Calculated properties

clean m-HfO$_2$($\bar{1}$11), surface Hf atom (bonded to 6 O, and to O of the adsorbate; 1.3 Å below the adsorbate-free surface's top heavy atom) beside intact adsorbed MeOH, coverage 0.76 per nm² by PBEsol ΔSCF on r2SCAN+rVV10 geometries (remark: its lab check passed, but had no case like this; less sure for a transition metal in a compound) → XPS chemical shift of Hf 4f7/2 from the substrate component 0.07 eV